{"compound": "tetragonal HfSiO₄", "space_group": "I4₁/amd", "system": "hafnium-site titanium next to an oxygen-site vacancy, charge -1, spin 1/2, about Cs symmetry, nucleus: O with 1 Si at 1.68 Å and 2 Hf at 2.13 to 2.21 Å, 4.47 Å from the atom with the most spin", "method": "DD-PBE0 on HSE06 geometries", "isotropic hyperfine parameter a for ¹⁷O [MHz]": 2.64, "¹⁷O dipolar hyperfine coupling T (A∥ = a_iso + 2T) [MHz]": 0.35, "¹⁷O NQCC [MHz]": -2.57, "net unpaired spin inside the atomic Voronoi polyhedron [electrons]": -0.003}
{"compound": "polar orthorhombic (Pca21) HfO2 with uncompensated vacancies on 3.12% of the O sites", "system": "clamped to the polar phase's (001) plane at -2% biaxial strain, in its own lowest orientation, Hf32O62 cell", "method": "DFT (r2SCAN)", "remark": "not checked against measurements", "minimum pseudocubic lattice parameter [Å]": 4.927, "length of the middle pseudocubic axis [Å]": 5.140, "length of the longest pseudocubic cell edge [Å]": 5.257}
{"compound": "near-interfacial H_i defect in an a-Al₂O₃/a-SiO₂ stack", "system": "on the a-Al₂O₃ side, 2.6 Å from interface 1, bonds: 1 O at charge +1, 2 Al at charge -1", "method": "hybrid DFT (HSE06)", "remark": "one site in one model; its depth differs with its charge", "M_tot (spin) for charge state -1 [μ_B]": 0.00, "length of the shortest bond formed by the H atom, with Al, charge state -1 [Å]": 1.666, "net atomic charge on the H atom from IAO population analysis, charge state -1 [e]": -0.25}
{"compound": "fully NH-covered TiN(111), with NH on the N sites that continue the bulk lattice", "system": "Si atom (in ClH2Si; bonded to 2 H and Cl, and to N of the surface) of the adsorbed product of the step N-H* + SiH2Cl2 → N-SiH2Cl* + HCl, adsorbed at an areal density of 1.08/nm²", "method": "r2SCAN ΔSCF on r2SCAN+rVV10 geometries", "remark": "not checked against measurements; an idealized termination; the product may have lower forms", "work-function-corrected Si 2p3/2 BE shift (adsorbate-free surface Φ added) relative to Si coordinated by 2 H and 2 Cl in gas-phase SiH₂Cl₂ [eV]": -4.71, "Si 2p3/2 initial-state CLS (vs. Si bonded to 2 H and 2 Cl in gas-phase SiH₂Cl₂, adsorbate-free surface work function added) [eV]": -2.37, "final-state (screening) part of the Si 2p3/2 shift (relative to Si bonded to 2 H and 2 Cl in gaseous SiH2Cl2, after adding the adsorbate-free surface's work function) [eV]": -2.34}
{"compound": "first intermediate (IM1) of the aqueous Ga(OH)₂(H₂O)-SbH₂ + HBr reaction (Ga–Sb cleavage, GaSb cluster model)", "system": "3 further explicit waters, etchant at 1 mol/L, its parts already together, a path on which the metal first binds the new group; at this point: with the bond whole and a new group other than water on the metal", "method": "ωB97M-V/SMD//B3LYP-D4", "Wiberg bond order between the central Ga and the leaving Sb": 0.99, "intrinsic atomic orbital (IAO) charge on the Ga center [e]": 0.76, "IAO charge q(Sb) of the leaving atom [e]": 0.17, "bond order (Wiberg) of the new Ga–Br linkage": 0.83}
{"compound": "fluorine interfacial diffusion at the coincidence-lattice interface of Rh(111) against N-terminated WC-type TaN(0001)", "system": "periodic interface cell with 16:13 surface cells, 13.9° between the lattices, TaN strain 1.5% × 1.5%", "method": "RPBE", "remark": "the same calculation in r2SCAN missed its lab check; an idealized interface; some host atoms leave their sites in the lowest form; the defect probably lies lower away from the interface", "activation energy in the easiest direction minus the bulk value [eV]": -0.62, "lowest grain-boundary diffusion activation energy relative to bulk, including the segregation energy [eV]": -2.65}
{"compound": "reaction SiH3N(CH3)2* → N(CH3)2* + SiH3* on Ru/Si-terminated CsCl-type RuSi(110) precovered with 16.5 Ru per nm²", "system": "slab cell with a surface area of 0.97 nm²", "method": "r2SCAN+rVV10//rev-vdW-DF2", "remark": "the same calculation in rev-vdW-DF2 missed its lab check on clean surfaces' barriers; the program warned about an electronic state; the path may rise further; only an estimate, as no saddle converged; a reactant or product has no intact minimum; further bonds break past the saddle", "transition-state energy relative to the gas-phase reactant [eV]": -1.12}
{"compound": "OH-terminated amorphous SiO₂ (4.1 OH nm⁻²)", "system": "band of the Si-O stretch of O bonded to Mo and Si (the lower in wavenumber of 2 such; one mode per cell) at the reacting site before the step O-H* + (O)2MoCl3* → (O)3MoCl2* + HCl (earlier: MoCl5 binds at O-H and loses Cl as HCl, then the grafted group loses Cl as HCl to another O-H), 1.5 nm² per periodic cell", "method": "r2SCAN+rVV10", "remark": "one small patch, and a learned potential made the glass; noisy force constants", "Cartesian interatomic force constant along the bond [eV/Å²]": 18.6}
{"compound": "amorphous Ga2O3", "system": "one Ar atom, at one cell's bottleneck, centred 2.05 Å from the nearest atom of the undisturbed glass, closest contact Ar to Ga 2.48 Å", "method": "r2SCAN+rVV10", "remark": "not checked against measurements; a learned potential made the glass; bonds of the glass change; one of the path's saddles is unconfirmed, so the barrier may be too low; a lower path may be missing", "permeation energy barrier ΔE_perm (top of the easiest pathway through the glass, with the free gas as zero) [eV]": 3.99, "diffusion energy barrier ΔE_diff (top of the easiest pathway through the glass, with the lowest-energy site as zero) [eV]": 3.27, "ZPE correction to the activation energy of permeation [eV]": 0.03}
{"compound": "hexagonal La2O3", "space_group": "P-3m1", "system": "Ge on La's site, charge 0, spin 1/2, about C3v symmetry, nucleus: La with 7 O at 2.36 to 2.76 Å, 3.91 Å from the atom with the most spin, mean of 6 alike", "method": "hybrid DFT (HSE06)", "remark": "this charge is never the stable one; the isotropic part lacks core polarization", "isotropic hyperfine constant a_iso of ¹³⁹La [MHz]": 8.21, "¹³⁹La dipolar hyperfine term A_dip (A∥ = A_iso + 2A_dip) [MHz]": 1.22}
{"compound": "CH₃CHCH(ads) → CH₃CCH(ads) + H(ads) on Si-terminated Mo₅Si₃(110)", "method": "harmonic transition-state theory on rev-vdW-DF2", "remark": "this method missed its lab check on barriers", "log10(k_1/s⁻¹), forward step, T = 200 °C": 7.5, "log10(k_1/s⁻¹), forward step, T = 300 °C": 8.4, "log10(k_1/s⁻¹), forward step, T = 400 °C": 9.0, "lg(k_rev/s⁻¹) at 300 °C, site-normalised, unit coverages": 4.3}
{"compound": "homogeneous gas reaction in which Ti(CH₃)Cl₃ and AlCl₃ swap ligands to yield TiCl₄ and Al(CH₃)Cl₂", "method": "transition-state theory with Eckart tunneling on ωB97M-V//ωB97X-D3(BJ)", "remark": "not checked against measurements; overstated, as the saddle lies below the reactants", "log10 of the per-collision reaction probability at 100 °C in the high-pressure limit": -5.7, "log10 of the per-collision reaction probability at 200 °C in the high-pressure limit": -5.7, "log10 of the per-collision reaction probability at 300 °C in the high-pressure limit": -5.7, "log10 of the per-collision reaction probability at 400 °C in the high-pressure limit": -5.7}
{"compound": "hydroxylated α-Al₂O₃(0001) slab carrying 15.3 bridging OH groups per square nanometer of surface", "system": "C atom (bonded to 3 H and N; one of 8 alike) of intact adsorbed Zr(NMe2)4, adsorbed at an areal density of 0.73/nm²", "method": "r2SCAN ΔSCF on r2SCAN+rVV10 geometries", "remark": "not checked against measurements", "ΔE_B(C 1s) referenced to the mean of 8 C atoms bonded to 3 H and N in gas-phase TDMAZ [eV]": -1.21, "initial-state part of the C 1s shift (relative to C bonded to 3 H and N in gaseous Zr(NMe2)4, a mean over 8 such atoms) [eV]": -0.31, "screening contribution to the C 1s CLS vs. C bonded to 3 H and N in gas-phase tetrakis(dimethylamido)zirconium, mean of 8 such atoms [eV]": -0.90}
{"compound": "Si₃₆O₇₅H₆ model of amorphous SiO₂ with a 1:6 OH-to-Si ratio", "system": "reaction Si-O + CH3OH → Si-OCH3 + H-O of one molecule with one Si-O bond, average of 3 typical bonds", "method": "r2SCAN+rVV10", "remark": "barely checked against measurements; the glass is a bond-switching model; probably about 0.2 eV too low, to judge by coupled cluster on molecules; at some sites it includes a lasting rearrangement of the glass; at some sites a higher saddle may lie on the way", "energy of the activated complex relative to the free gas and the bare glass [eV]": 1.51}
{"compound": "gas-phase ligand exchange WH2Cp2 + Al(N(CH3)2)3 → WH(N(CH3)2)Cp2 + AlH(N(CH3)2)2", "method": "transition-state theory with Eckart tunneling on r2SCAN-D4//ωB97X-D3(BJ)", "remark": "not checked against measurements", "log10 rate constant (cm3 molecule-1 s-1, 100 °C, high-P limit)": -31.1, "log10 rate constant (cm3 molecule-1 s-1, 200 °C, high-P limit)": -28.1, "log10 rate constant (cm3 molecule-1 s-1, 300 °C, high-P limit)": -26.1, "log10 rate constant (cm3 molecule-1 s-1, 400 °C, high-P limit)": -24.6}
{"compound": "amorphous In-Zn oxide (In:Zn = 1:2)", "system": "O atom (neighbours Zn at 2.05 Å (which has 4 O), In at 2.09 Å (4 O), In at 2.11 Å (5 O); 2.55 Å from the defect) at an O vacancy holding two H (charge 0; as two H on metals; the missing O was bonded to 2 In and 1 Zn; nearest metals Zn at 1.8 Å, In at 1.9 Å, In at 2.4 Å, In at 3.1 Å and Zn at 3.6 Å)", "method": "LAK on r2SCAN geometries", "remark": "such values missed their lab check; a learned potential made the glass", "C_Q(¹⁷O) [MHz]": -5.36, "quadrupole asymmetry parameter η": 0.85}
{"compound": "hexagonal GeO₂", "system": "germanium-site hafnium next to germanium-site hafnium, charge +1, spin 1/2, about C1 symmetry, nucleus: Ge with 4 O at 1.72 to 1.75 Å, 3.68 Å from the atom with the most spin", "method": "hybrid DFT (HSE06)", "remark": "a lower, rearranged state exists; the isotropic part lacks core polarization", "isotropic hyperfine coupling A_iso of the ⁷³Ge nucleus [MHz]": 2.28, "⁷³Ge anisotropic hf coupling A_aniso (A∥ = A_iso + 2A_aniso) [MHz]": -0.10}
{"compound": "HfO2 on Si(001)", "system": "O atom (bonded to 2 Hf at 1.94 to 1.96 Å with an angle of 136°; 2.5 Å from the defect's centre; 7.0 Å into the amorphous HfO2 from the other interface) at an O vacancy (charge +2; 6.6 Å into the amorphous HfO2 from the interface) in a stack", "method": "r2SCAN ΔSCF on HSE06 geometries", "remark": "atoms' shifts narrowly missed their lab check; one small model of the interface", "O 1s core-level shift relative to the same atom in the defect-free structure [eV]": 0.27}
{"compound": "antipolar orthorhombic (Pbca) ZrO2 with uncompensated vacancies on 3.12% of the O sites", "system": "clamped to the polar phase's (111) plane at -2% biaxial strain, in its own lowest orientation, Zr32O62 cell", "method": "r2SCAN+rVV10", "mean Bader charge on Zr atoms [e]": 2.61, "mean Bader charge on O atoms [e]": -1.35}
{"compound": "vacant O site near the interface of SiO₂ on the (001) surface of Si₀.₇₅Ge₀.₂₅ strained to Si", "system": "0.9 Å into the Si0.75Ge0.25 from interface 1, total charge 0, reaction: among the atoms of Si-Si + NH3, a step that breaks N-H and forms Si-H", "method": "DFT (r2SCAN)", "remark": "one path at one site in one model; a more direct path may be much lower; not checked against measurements", "forward activation energy [eV]": 0.46, "reverse reaction barrier [eV]": 0.87}
{"compound": "SiO2 on Si3N4", "system": "O atom (bonded to 2 Si at 1.61 to 1.62 Å with an angle of 130°; 4.6 Å from the defect's centre; 1.6 Å into the amorphous SiO2 from the interface) at an O vacancy (charge 0; 0.2 Å into the amorphous SiO2 from the interface) in a stack", "method": "PBEsol ΔSCF on HSE06 geometries", "remark": "atoms' shifts narrowly missed their lab check; one small model of the interface", "O 1s core-level shift relative to the same atom in the defect-free structure [eV]": -0.07, "O 1s ΔBE, initial-state part (with defect minus without, same atom) [eV]": -0.09, "ΔE_B^final(O 1s), screening term only, vs. the same atom without the defect [eV]": 0.02}
{"compound": "non-crystalline ZnSnO₃", "system": "reaction Zn-O + H2 → Zn-H + H-O of one molecule with one Zn-O bond, a single Zn–O bond of 2 Å picked for a low-lying TS, where the attacked Zn has 4 O neighbours and the leaving O has 1 Zn and 2 Sn, inclined at 102° and 117° to the bond, in the reacted structure", "method": "r2SCAN+rVV10", "remark": "a learned potential made the glass; other bonds change too; reducing the cations instead may be far more favourable", "d(Zn–O) between the attacked and leaving atoms [Å]": 2.95, "interatomic distance from the attacked Zn center to the attacking H of the reacting molecule [Å]": 1.57, "d(H_attacking–H_transferred) [Å]": 1.39, "internuclear distance r from the migrating H to the leaving-group O [Å]": 1.01}
{"compound": "a-In–Ga–Zn–O with cation ratio In:Ga:Zn = 2:3:1", "system": "In atom (bonded to 6 O; to 5 O without the defect; 3.92 Å from the defect) at an O vacancy holding one H (charge -1; as H on metal; the missing O was bonded to 1 In, 2 Ga and 1 Zn; nearest metals Ga at 1.6 Å, Ga at 1.8 Å, Zn at 2.5 Å, In at 2.8 Å and Ga at 3.3 Å)", "method": "HSE06 on r2SCAN geometries", "remark": "such values missed their lab check, which had only other elements; a learned potential made the glass; metals trap two of the electrons, and in HSE06 such forms are almost never as stable as charge +1", "¹¹⁵In C_Q [MHz]": -210}
{"compound": "wurtzite AlN", "space_group": "P63mc", "system": "Ni on Al's site, charge -1, 2 unpaired electrons, no free-carrier scattering, 1e20 defects/cm³, 300 K, relaxation-time approximation", "method": "PBEsol (partly with r2SCAN force constants) + T-matrix and Boltzmann transport", "remark": "the same calculation in r2SCAN missed its lab check on dopants that give free carriers; the defect's scattering is probably a little low; leaves out scattering by the defect's spin or reorientation; from a small supercell, whose images affect the defect strongly; sensitive to a small gap between the defect's levels", "frequency at which the cumulative κ_L reaches 50% of its total [THz]": 5.0, "phonon mean free path at 50% cumulative thermal conductivity [nm]": 91}